DFT results

When a neutral Ta antisite on the Nb site (Ta_Nb) in Ca3TaNb3N8 in R-3m (cell size N_atoms = 30) is calculated with HSE, the density of states within about 0.4 eV of the Fermi energy is 0.198 states/eV per atom.
We ran LDA on cubic perovskite BaMoO3 in Pm-3m and found that its density of states within about 0.4 eV of the Fermi energy is 0.376 states/eV per atom.
When a (010)-oriented surface of Sr5N2S2 in C2/m (7.3 Å thin film) is calculated with r²SCAN, the E_vac − E_VBM is 2.98 eV.
We ran vdW-DF-C09 on a neutral Pt vacancy (site 1 of 3) in Pt5Pd3 in R-3m (32-atom cell) and found that its density of states within about 0.4 eV of the Fermi energy is 1.605 states/eV per atom.
When MgAlScCd in I4/mmm is calculated with LAK (remark: doubtful: it includes the strain energy of another functional's geometry), the formation enthalpy is -0.15 eV per atom.
We ran r²SCAN-L on Sc2AgZn in Pmma and found that its density of states within about 0.4 eV of the Fermi energy is 0.881 states/eV per atom.
When a (100)-oriented surface of UFe2CSi in Cmcm (5.5 Å thin film) is calculated with GGA-PBEsol (remark: doubtful), the density of states within about 0.2 eV of the Fermi energy is 1.607 states/eV per atom, the spin polarization around the Fermi energy is 21.37 % and the maximum atom-resolved spin moment is 1.652 μB.
When a (110)-oriented surface of zircon-type YCrO4 (10.0 Å thin film) is calculated with GGA-PBEsol, the net magnetization is 0.17 Bohr magnetons per atom.
When Ag at the Zn position (Ag_Zn) (next to 1 W, 5 Zn and 8 Zr) in Zr4WZn3 in P4/mmm (1 of 12 replaced) is calculated with HISS, the density of states within about 0.4 eV of the Fermi energy is 0.560 states/eV per atom.
When PdAl5 in I4/mcm is calculated with HISS, the density of states within about 0.4 eV of the Fermi energy is 0.204 states/eV per atom.
When a neutral Rh vacancy in Cr2RhN in P-6m2 (36-atom cell, from the pure elements) is calculated with MACE-MPA-0 (machine-learned potential), the formation energy is 2.00 eV.
We ran GGA-PBEsol on Cd2Hg3Se2Te3 in Cm and found that its atomic volume is 32.1 Å^3/atom.
We ran RS-DDH on Hg at the Ga position (Hg_Ga) in Mg2GaSbN4 in Pmn21 (1 of 4 replaced) and found that its calculated occupied-unoccupied gap is 1.273 eV, its total magnetization of the cell is 1 μB and its maximum atom-resolved spin moment is 0.423 μB.
We ran DD-r²SCANH on I substituting for Se (site 1 of 3) in ZrSn4S7Se3 in P3m1 (1 in 9) and found that its calculated occupied-unoccupied gap is 0.000 eV.
When LiBa2CuP2 in P-6m2 is calculated with WC, the harmonic average of the effective mass of holes over crystal directions is 0.189 m_0.
When a (010)-oriented surface of TaNb2Mo3 in Cmmm (9.2 Å thin film) is calculated with GGA-PBEsol, the vacuum work function is 4.63 eV.
When a neutral Bi vacancy in Mg2AlBiO6 in R3 (40-atom cell, from the pure elements) is calculated with PBEsol+D3(BJ) (remark: doubtful: it includes the strain energy of another functional's geometry), the formation energy is 10.27 eV.
We ran HSE on the (110) surface of Cd2OSe in I-42d (3.9 Å film) and found that its E_vac − E_VBM is 6.57 eV.
When a (11-20)-oriented surface of TaNiCu in P-6m2 (10.3 Å thin film) is calculated with WC (remark: doubtful: it includes the strain energy of another functional's geometry), the surface energy γ is 2.93 J/m².
We ran HSE on a neutral Se vacancy defect (Vac_Se) (site 1 of 2) in Sn5GeSe6 in C2/m (36-atom supercell, referenced to the pure elements) (remark: doubtful: it includes the strain energy of another functional's geometry) and found that its formation energy is 1.95 eV.
When a (010)-oriented surface of CeY3S6 in P21/m (3.9 Å thin film) is calculated with HSE, the calculated bandgap is 2.98 eV.
We ran HSE on a neutral Al vacancy (site 2 of 4) in Al7P6As in Imm2 (28-atom cell, from the pure elements) (remark: doubtful: it includes the strain energy of another functional's geometry) and found that its formation energy is 6.01 eV.
When CdPbS2 in P4/mmm is calculated with r²SCAN+rVV10, the mass density is 6.859 g/cc, the average nearest-neighbour interatomic distance is 2.851 Å, the mean interatomic distance between lead and its 6 nearest neighbouring atoms is 2.853 Å and the mean interatomic distance between cadmium and its 6 nearest neighbouring atoms is 2.853 Å.
We ran r²SCAN+rVV10 on a neutral Ge vacancy defect (Vac_Ge) (next to 4 Sn) in Si5Ge2Sn3 in Imm2 (cell size N_atoms = 30) and found that its calculated occupied-unoccupied gap is 0.000 eV.